Computed values

According to r²SCAN, cubic ordered YGa0.5Al0.5 (space group Fm-3m, #225) has a real dielectric function ε1(633 nm) of -2.7 and an absorptive part ε2 of the complex permittivity for 633 nm light of 31.
According to r²SCAN, hexagonal Y3Mg3AuZn2 (space group P-62m, #189) has a real dielectric function ε1(633 nm) of -11 and an absorptive part ε2 of the complex permittivity for 633 nm light of 20.
According to r²SCAN, orthorhombic MoZn5 (space group Cmmm, #65) has a real dielectric function ε1(633 nm) of 7.8 and an absorptive part ε2 of the complex permittivity for 633 nm light of 20.
At the r²SCAN level, tetragonal Pd4Si (space group P4/nbm, #125) shows a real dielectric function ε1(633 nm) of -8.0 and an absorptive part ε2 of the complex permittivity for 633 nm light of 15.
At the r²SCAN level, hexagonal CaMg2Cu9 (space group P63/mmc, #194) shows a real dielectric function ε1(633 nm) of -14 and an absorptive part ε2 of the complex permittivity for 633 nm light of 8.7.
At the r²SCAN level, La2RhIrAl4 (space group Amm2) shows a real dielectric function ε1(633 nm) of -2.5 and an absorptive part ε2 of the complex permittivity for 633 nm light of 17.
At the r²SCAN level, hexagonal Mg3Ni2RhIn3 (space group P-62m, #189) shows a real dielectric function ε1(633 nm) of -4.8 and an absorptive part ε2 of the complex permittivity for 633 nm light of 15.
According to r²SCAN, Zr2Ni2In (space group Cmmm) has a real dielectric function ε1(633 nm) of 5.6 and an absorptive part ε2 of the complex permittivity for 633 nm light of 19.
At the r²SCAN level, tetragonal La2Ni3ZnP4 (space group P-4m2, #115) shows a real dielectric function ε1(633 nm) of 6.0 and an absorptive part ε2 of the complex permittivity for 633 nm light of 17.
According to r²SCAN, orthorhombic Y3RhZn2 (space group Cmmm, #65) has a real dielectric function ε1(633 nm) of -2.6 and an absorptive part ε2 of the complex permittivity for 633 nm light of 11.
At the r²SCAN level, tetragonal Pt12AlSn3 (space group P4/mmm, #123) shows a real dielectric function ε1(633 nm) of 13 and an absorptive part ε2 of the complex permittivity for 633 nm light of 42.
At the r²SCAN level, rhombohedral Zn3Ga2 (space group R-3m, #166) shows a real dielectric function ε1(633 nm) of -55 and an absorptive part ε2 of the complex permittivity for 633 nm light of 24.
At the r²SCAN level, tetragonal Pa2NiC2 (space group I4/mmm, #139) shows a real dielectric function ε1(633 nm) of 16 and an absorptive part ε2 of the complex permittivity for 633 nm light of 17.
According to r²SCAN, CaNi4As2 (space group P42/mnm) has a real dielectric function ε1(633 nm) of -2.5 and an absorptive part ε2 of the complex permittivity for 633 nm light of 15.
At the r²SCAN level, monoclinic La3B2N3 (space group P2/m, #10) shows a real dielectric function ε1(633 nm) of 4.7 and an absorptive part ε2 of the complex permittivity for 633 nm light of 6.6.
According to r²SCAN, tetragonal ZrMnRu2 (space group P4/mmm, #123) has a real dielectric function ε1(633 nm) of 7.0 and an absorptive part ε2 of the complex permittivity for 633 nm light of 22.